Computed values

formula, symmetry, system, theory, remark, result
Fe3NiSi4, #146, "neutral vacancy on the Ni sublattice (V(Ni)), 32 atoms/cell", DFT-PBEsol, -, density of states N(E) averaged over approximately E_F ± 0.4 eV 0.624 states/eV per atom; spin polarisation of the electronic states near the Fermi level -29.05 %; net spin magnetisation per cell 7.557 μB; largest atomic spin magnetic moment 1.023 μB
ordered GeS1.5Se0.5, #8, "P incorporated on the S sublattice (P(S)) (site 2 of 3), dopant: P, 16.7%", M05, -, calculated largest gap near E_F 2.299 eV; calculated energy separation between the highest filled and lowest empty states 2.299 eV; net spin magnetisation per cell 1 μB; largest atomic spin magnetic moment 0.349 μB
BeZn3SeTe3, Cm, "neutral Se-on-Te antisite (next to 4 Zn), 32-atom cell", DFT-HSE06, -, average outward displacement of the defect's nearest neighbors -0.121 Å; maximum displacement of a host atom from its unrelaxed position 0.157 Å
pyrochlore lutetium stannate, -, -, DFT-HSE06, -, median of the energy distribution of optical transitions 10.79 eV
ordered K0.8Na0.2At(11-20) slab, #166, thickness t = 10.0 Å, DFT-HSE06, -, ionisation energy 5.82 eV
RuO2 (ruthenium(IV) oxide), #136, "(110) surface plane, thickness t = 15.8 Å", WC, doubtful: it includes the strain energy of another functional's geometry, surface energy σ 1.31 J m-2
TiS2I2, -, 2D sheet, r²SCAN+D3(BJ), -, ionisation energy 6.07 eV
TaWN, P31m, "(10-10) surface, 13.5 Å film", DFT-r2SCAN, -, surface energy σ 2.64 J m-2
ordered Ba0.5Sr0.5ZnSi0.5Sn0.5(11-20) slab, #156, thickness t = 6.7 Å, DFT-PBEsol, -, calculated band gap 0.00 eV
ordered In0.6Ga0.4Te, #12, -, DFT-PBEsol, -, lattice constant a 7.374 Å; b 4.261 Å; lattice constant c 17.54 Å
NbO2I, -, "Br incorporated on the I sublattice (Br(I)) in a sheet, dopant: Br, 25%", DFT-r2SCAN, doubtful, ionisation energy 6.21 eV
Y2S3 (yttrium(III) sulfide), #62, "(010) surface plane, thickness t = 3.8 Å", MACE-MPA-0 (machine-learned potential), -, surface energy σ 0.40 J m-2